Computed values

formula & case & theory & deformation energy of the surface [eV] & deformation energy of the adsorbate [eV] & interaction energy of the deformed adsorbate and surface [eV] & nonlocal dispersion term of the adsorption energy [eV] & zero-point energy change on adsorption [eV] & highest harmonic wavenumber of the adsorbate [cm-1] \\
\hline
HF adsorbate on α-quartz SiO₂(0001) with 9.7 F atoms nm⁻² & coverage 0.70 per nm², intact & r2SCAN+rVV10 & 0.04 & 0.00 & -0.35 & -0.07 & 0.06 & 3940 \\